Calculated properties

compound, case, method, remark, Ru-Al bond length (min) [Å], maximum Ru–Al bond length [Å], minimum Ru–Ru bond length [Å], longest Ru–Ru bond [Å], Ru–O(ads) bond length [Å], Ru–C(ads) bond length [Å]
clean RuAl(110), "surface Ru atom (bonded to 6 Al and 4 Ru, and to O and C of the adsorbate; 0.1 Å above the adsorbate-free surface's top heavy atom; one of 4 alike) beside intact adsorbed Cr(CO)6, surface concentration Γ = 1.00 nm⁻²", r2SCAN+rVV10, "at best metastable, as a reacted form is lower", 2.55, 2.66, 2.92, 3.06, 2.18, 2.22